Simulation summary

Q: What does hybrid DFT (HSE06) give for B_Ga in Sc2GaAlN4 in Pm, monoclinic (1 in 4)?
A: The calculated maximum gap around the Fermi energy is 3.511 eV and the calculated energy separation between the highest filled and lowest empty states is 3.511 eV.

Q: What does DFT (LDA) give for As_Se (site 4 of 6) in a sheet of PdZrWSe6 (1 in 18) (remark: doubtful)?
A: The WF is 5.56 eV.

Q: What does MS1 give for the (101) surface plane of WRu3Si2 in P4/mmm, tetragonal (11.0 Å film)?
A: The WF is 4.34 eV.

Task: estimate the DFT (LDA) result for Te_I (1-fold site) in RbC2N2I3 in Pmmn, orthorhombic (1 in 12).
Answer: total magnetic moment per cell 1.001 Bohr magnetons and largest atomic spin magnetic moment 0.320 Bohr magnetons

Q: What does DFT (r2SCAN) give for the (110) surface of Ag4Cu in I4/m (13.4 Å film)?
A: The WF is 4.12 eV.

Task: estimate the GW (G0W0 from r2SCAN) result for low-cristobalite beryllium fluoride.
Answer: calculated bandgap energy 12.94 eV

Task: estimate the DFT-PBEsol result for Fe3Co6Ni4Pd2 in Cm, monoclinic.
Answer: density 9.571 g/cm3, nearest-neighbor distance averaged over all atoms 2.473 angstrom, unit-cell parameter a 4.337 angstrom, lattice parameter b 7.518 angstrom, unit cell dimension c 10.41 angstrom and β (conventional cell) 97.91 °

Task: estimate the MEAM (force field) result for the (110) surface plane of platinum in I4/mmm, tetragonal (11.9 Å film).
Answer: surface energy 1.14 J m⁻²
In experiments on Pt (Fm-3m), the mean surface energy is 2.28 J/m² (at the melting point).

Task: estimate the Hartree-Fock result for Sn_Si in beta-molybdenum disilicide in P6222, hexagonal (1 in 18).
Answer: calculated maximum gap around the Fermi energy 5.302 eV and calculated energy separation between the highest filled and lowest empty states 5.302 eV

Q: What does hybrid DFT (HSE06) give for the (10-10) surface plane of Cs2ScCoBr6 in P-3m1, trigonal (6.6 Å film)?
A: The largest atomic spin magnetic moment is 1.951 Bohr magnetons.

Task: estimate the PET-OMat-S (machine-learned potential) result for MgHf5Ir6 in Immm, orthorhombic.
Answer: G_VRH 67.02 GPa, aggregate Young's modulus Y (VRH) 179.6 GPa, Poisson's ratio from the Hill-averaged bulk and shear moduli 0.340, polycrystalline longitudinal sound velocity 4.077 km s⁻¹, polycrystalline shear wave velocity 2.007 km s⁻¹ and θD^el 259.8 K

Q: What does hybrid DFT (HSE06) give for ZnCd4Se2Te3 in Cm, monoclinic?
A: The atomic volume is 31.3 Å³/atom.

Task: estimate the MACE-MPA-0 (machine-learned potential) result for Zn_Al in Co2AlSi2 in P-3m1, trigonal (1 in 9).
Answer: energy of substitution 0.87 eV

Q: What does DFT-PBEsol give for In_Pd in SrPd3CuB in P6/mmm, hexagonal (1 in 18)?
A: The mean density of states in a window of roughly ±0.4 eV centred on EF is 0.341 states/eV per atom.

Q: What does MS-PBEl give for Hf_Ta in TaWMo4Al2 in R-3m, rhombohedral (1 in 4)?
A: The mean density of states in a window of roughly ±0.4 eV centred on EF is 0.965 states/eV per atom.

Task: estimate the DFT (r2SCAN) result for V_O^0 (4-fold site) in cesium diuranate in C2/m, monoclinic (33-atom cell).
Answer: largest atomic spin magnetic moment 1.119 Bohr magnetons

Task: estimate the PET-OMat-S (machine-learned potential) result for Ir2Co4Pt in Imm2, orthorhombic.
Answer: atomic volume 12.6 Å³/atom

Q: What does DFT (r2SCAN) give for Mn_Ti (site 1 of 2) in Zr2Ti4CrN7 in I4/mmm, tetragonal (12.5% Mn) (remark: not the ground state)?
A: The mean density of states in a window of roughly ±0.4 eV centred on EF is 0.376 states/eV per atom, the spin polarisation near the Fermi level is -1.39 %, the total magnetic moment per cell is 8.735 Bohr magnetons and the largest atomic spin magnetic moment is 3.787 Bohr magnetons.

Task: estimate the rVV10 result for GeBiGaTe4 in C2/m, monoclinic.
Answer: min. optical phonon freq. at Γ (imag. as negative) -54.65 cm-1

Task: estimate the DFT-PBEsol result for Cl_i^0 in KNiRhCl6 in P312, trigonal (27-atom cell, from the pure elements).
Answer: formation energy E_f 0.78 eV

Task: estimate the DFT-PBEsol result for a neutral Zn vacancy (site 8 of 8) in Zn8SSe7 in R3m (48-atom cell, from the pure elements).
Answer: formation energy E_f 3.37 eV

Q: What does DFT-PBEsol give for a film, in (11-20) orientation, of TiRhGe (about 9 Å thick (on the ordered crystal's own axes), with Co for the outermost Rh)?
A: The total magnetic moment per atom is 0.16 Bohr magnetons per atom.

Task: estimate the hybrid DFT (HSE06) result for Cd_Zn in ZnMn2Te4 in I41/amd, tetragonal (1 in 4).
Answer: mean density of states in a window of roughly ±0.4 eV centred on EF 0.318 states/eV per atom, spin polarisation near the Fermi level 92.85 %, total magnetic moment per cell 32 Bohr magnetons and largest atomic spin magnetic moment 4.444 Bohr magnetons

Q: What does hybrid DFT (HSE06) give for a 2D sheet of CoPtSe4 in P2/m, monoclinic (1 layer) (remark: doubtful: it includes the strain energy of another functional's geometry)?
A: The formation enthalpy is -0.33 eV per atom.

Task: estimate the MGGAC result for the (100) surface plane of silver gallium sulfide in Pmn21, orthorhombic (3.9 Å film).
Answer: ionization energy 6.03 eV

Q: What does r2SCAN-L give for As substituting for Si in La3FeAl3Si2 in P31m (1 in 6) (remark: doubtful: it includes the strain energy of another functional's geometry)?
A: The energy of substitution is -1.35 eV.

Q: What does optPBE-vdW give for a neutral S vacancy (site 1 of 3) in a sheet of Pt2S3Se (36-atom cell) (remark: doubtful)?
A: The CBM depth below vacuum is 5.06 eV.

Task: estimate the r2SCAN+D3(BJ) result for the (100) surface plane of ZnVO3 in Pnma, orthorhombic (7.7 Å film).
Answer: WF 4.79 eV

Q: What does r2SCAN+rVV10 give for Zn_Sn in L12 Pt3Sn (25% Zn)?
A: The mean density of states in a window of roughly ±0.4 eV centred on EF is 0.477 states/eV per atom.

Q: What does r2SCAN+D3(BJ) give for a 2D sheet of V2MoSe6 in C2/m, monoclinic (2 layers)?
A: The nearest-neighbor distance averaged over all atoms is 2.429 angstrom, the thickness t measured between outermost atomic centres is 9.771 angstrom and the avg. interlayer spacing is 6.343 angstrom.

Task: estimate the DD-r2SCANH result for Bi substituting for Sn in SnTi3O7 in P21/m (1 in 4).
Answer: calculated energy separation between the highest filled and lowest empty states 0.000 eV

Task: estimate the vdW-DF2 result for Ca10N4SeS3 in P1, triclinic (remark: doubtful: it includes the strain energy of another functional's geometry).
Answer: formation energy referenced to the C2/m phases of Ca5N2Se2 and Ca5N2S2 1.262 meV atom⁻¹